- As2 Na2 O1 Zr2 in I4/mmm: r²SCAN density 4.53 g/cm3, formation energy with respect to competing phases 87 meV atom⁻¹, cohesive energy per atom 4.61 eV atom⁻¹, total DOS at the Fermi energy 0.36 per eV per atom
- KCO3 in P21212: r²SCAN heat of formation -1.52 eV atom⁻¹
- zinc-blende FeAs in F-43m: r²SCAN heat of formation 0.21 eV atom⁻¹ [lab value: FeAs (westerveldite, Pnma): formation enthalpy -43.51 kJ/mol (298.15 K)]
- Ca2HfRuO6 in Cc: r²SCAN maximum local magnetic moment 1.15 Bohr magnetons, net magnetization 0.19 T, energy advantage of parallel spin alignment over the best alternative arrangement 26 meV per magnetic atom
- Cu1 Li6 N3 Ni2 in P$\bar{3}$1m: r²SCAN volume 10.6 Å³/atom
- aluminium titanate in C2/c: r²SCAN heat of formation -3.29 eV atom⁻¹ [lab value: Al2TiO5 (Cmcm): formation enthalpy -2607 kJ/mol (298 K)]
- AuGaHfS4 in Imma: r²SCAN+rVV10 calculated energy gap 0.00 eV
- indium vanadate-I: a fit to the RPA's screening (on r²SCAN's bands) inverse screening length 1.34 Å⁻¹